(10-10) surface of AlN with one NH2 bonded to each surface Al and one H bonded to each surface N, recoil ejection of Al(NH2) from the surface, entire Al(NH2) fragment knocked perpendicularly away from the surface, initially held by 3 Al–N bonds with its Al atom 2.49 Å lower than the highest atom, lateral cell area 0.93 nm², 0 K
functional: HSE06 on r²SCAN geometries
remark: not checked against measurements
frozen-atom removal energy (to take neutral Al(NH2) far away with every atom frozen): 9.59 eV

surface obtained by adding 4.6 I atoms per nm² to bare Cu(111), recoil ejection of CuI from the surface, kick along the outward normal to the group CuI as a whole with ligands that it shared with its neighbours, which has 9 Cu-Cu and 2 I-Cu bonds to the surface and whose Cu lies 2.22 Å below the highest atom, 0.66 nm² cell at 0 K
functional: r²SCAN+rVV10 on r²SCAN geometries
remark: the same calculation in r2SCAN missed its lab check on differences between elements' cohesive energies
frozen-atom removal energy (to take neutral CuI far away with every atom frozen): 5.27 eV

fluorinated monoclinic HfO2(001), with 7.6 bridging F per nm², then modified (added HF: 0.9 per nm²), recoil ejection of OH from the surface, entire OH fragment knocked perpendicularly away from the surface, initially held by 2 O–Hf bonds with its O atom 0.96 Å lower than the highest atom, lateral cell area 1.06 nm², 0 K
functional: RPBE on r²SCAN geometries
remark: not checked against measurements
frozen-atom removal energy (to take neutral OH far away with every atom frozen): 5.71 eV

clean GaAs(110) surface, recoil ejection of Ga from the surface, 1.35 nm² cell at 0 K, Ga with 3 Ga-As bonds to the surface lying 0.66 Å below the highest atom, kick at 25° from the outward normal and a random open azimuth
functional: HSE06 on r²SCAN geometries
remark: not checked against measurements
frozen-atom removal energy (to take neutral Ga far away with every atom frozen): 5.75 eV